formula, symmetry, theory, result
BaAgMnF6, "Cc, no. 9", PBE+U, unit-cell edge length a 5.837 Å; unit-cell edge length b 10.45 Å; lattice constant c 10.60 Å; cell angle beta (conventional cell) 91.20 °
Zr2TiNiSi4, Pm, DFT (r2SCAN), formation energy -0.6 eV/atom